* InSiTe3, sheet, +3% biaxial strain in its plane: GLLB-SC electron effective mass 0.36 m0
* NaYSn2O6 (P4/mmm), on the lattice of NaLaSn2O6: PBEsol electron effective mass 0.21 m0
* rhombohedral La2GeCl2 (R-3m), +2.4% biaxial strain in the (0001) plane, other dimensions held: rev-vdW-DF2 electron effective mass 0.46 m0
* monoclinic Ag5Se2Cl (C2/m), +2.4% biaxial strain in the (001) plane, other dimensions held: HSE06 electron effective mass 0.23 m0
* orthorhombic CsPbBr3 (Pnma), -1% biaxial strain in the (010) plane: r2SCAN electron effective mass 0.71 m0
* LaLu2TaO7 (Cmcm): PBEsol (remark: doubtful) electron effective mass 1.09 m0
* rhombohedral Au3VSSe3 (R3m): PBEsol (remark: doubtful) electron effective mass 0.49 m0
* trigonal RbLiPbF6 (P312), on the lattice of RbLiGeF6: BLYP electron effective mass 1.17 m0